Calculated properties

Ti3TaO (Pm-3m, no. 221) by vdW-DF-cx (remark: without LO-TO splitting) -> highest Γ-point phonon frequency 566 cm-1
CaCu2SiS4 (I-42m, no. 121), uniaxial strain ∥ [100]: +1.6% by r2SCAN (remark: without LO-TO splitting) -> highest Γ-point phonon frequency 517 cm-1
PtF3 (platinum trifluoride) (R-3c, no. 167) by LDA -> mean density of states in a window of roughly ±0.4 eV centred on E_F 0.590 states/eV per atom
ZrNb3N4 (Pm-3m, no. 221) by r2SCAN -> mean density of states in a window of roughly ±0.4 eV centred on E_F 0.454 states/eV per atom
Mg3Rh4Al (P4/mmm, no. 123) by PET-OMat-S (machine-learned potential) -> G_VRH 68.20 GPa, modulus of elasticity (Hill average) 173.3 GPa, elastic modulus C11 211.7 GPa, elastic modulus C12 86.65 GPa, elastic modulus C13 89.95 GPa, elastic modulus C33 180.3 GPa
Al4AsSe3 (I4/mmm, no. 139) by SevenNet-0 (machine-learned potential) -> K_0 77 GPa
HfNi6Ge (P-6m2, no. 187) by SCAN+rVV10 -> calculated electronic band gap 0.0 eV
Y2RuCo3 (R-3m, no. 166) by LDA -> calculated electronic band gap 0.0 eV
Zr2PtS4Se2 (P3m1) by r2SCAN+D3(BJ) -> lowest zone-centre optic mode frequency (negative when imaginary) 23.37 cm-1
Pt3ZnO6 (Cmmm, no. 65) by PET-OMat-S+D3(BJ) (machine-learned potential) -> atomic volume 11 Å3/atom
Mg4Zn2S4TeSe (Cm), +3% shear strain between [001] and [010] by PET-OMat-S (machine-learned potential) -> strain energy E_s 1.165 meV/atom, stress in shear 0.514 GPa
Ca4Po3S (Pm-3m, no. 221) by HSE06 -> calculated minimum direct energy gap 2.337 eV
HfZrRu2Sb2 (P-4m2, no. 115), uniaxial strain ∥ [110]: +1.2% by LAK -> atomic volume 22 Å3/atom
AuCOBr (Pmmn, no. 59) by HSE06+D3 -> atomic volume 27 Å3/atom
HfGe2 (hafnium digermanide) (Fddd, no. 70) by rev-vdW-DF2 -> enthalpy of formation -0.4 eV atom⁻¹
Hf3TiC4 (Cmmm, no. 65) by PBEsol -> ρ(300 K) 15 uOhm cm
HfTe2 (hafnium ditelluride) (P6_3mc, no. 186), +2% equibiaxial strain in (0001), other strain components zero by r2SCAN+rVV10 -> strain energy E_s 6.537 meV/atom, average in-plane normal stress (+ tensile, − compressive) 1.710 GPa
LaCeNi2O6 (R32, no. 155) by r2SCAN (remark: doubtful: the cells may be in different spin or electronic states, so their differences needn't come from the stated change) -> enthalpy of formation -2.4 eV atom⁻¹
TiTaCo2Ge2 (P4mm, no. 99) by PBEsol+DMFT -> calculated electronic band gap 0.0 eV
BaSr7Si16 (Pm, no. 6) by r2SCAN -> directionally averaged hole effective mass (harmonic mean) 0.390 m_e, maximum phonon frequency at Γ (simulation cell) 509.4 cm-1, mixing energy relative to BaSi2 and SrSi2 in the Pnma structure 11.38 meV/atom
Cs2KMoF6 (Fm-3m) by HSE06 -> atomic volume 20 Å3/atom
WCo3Al2 (P4/mmm, no. 123) by PBEsol -> elastic modulus C33 343.6 GPa, elastic modulus C44 176.9 GPa, Poisson's ratio (Voigt–Reuss–Hill average) 0.243, longitudinal wave speed c_L in a polycrystal 6.547 km/s, v_t (polycrystal) 3.815 km/s, elastic Debye temperature θ_D 555.2 K
ZnSnO3 (C2/m) by LDA -> electron band mass 0.22 m_e
IrRu (Pmma, no. 51) by HSE06 -> calculated electronic band gap 0.0 eV
AuInPd2 (P4/mmm, no. 123) by LDA -> mean density of states in a window of roughly ±0.2 eV centred on E_F 0.307 states/eV per atom
MoN2 (molybdenum dinitride) (P6_3/mmc, no. 194), uniaxial strain ∥ [11-20]: +1.2% by DD-RSH-CAM -> calculated minimum direct energy gap 1.400 eV
Cu2ZnHfSe4 (I-42m, no. 121) by r2SCAN -> enthalpy of formation -0.7 eV atom⁻¹
CuSc3As2Te2 (P-4m2, no. 115) by BEEF-vdW -> atomic volume 30 Å3/atom
Ag2CdSiSe2Te2 (C2) by r2SCAN (remark: without LO-TO splitting) -> highest Γ-point phonon frequency 393 cm-1
Na2SrS2 (P-3m1, no. 164) by PBEsol -> K_0 39 GPa
HfSn2GeO8 (Immm) by PBEsol -> enthalpy of formation -2.1 eV atom⁻¹
Ti6NbMo2Ni3 (Cmmm, no. 65) by BLYP (remark: doubtful: it includes the strain energy of another functional's geometry) -> enthalpy of formation -0.2 eV atom⁻¹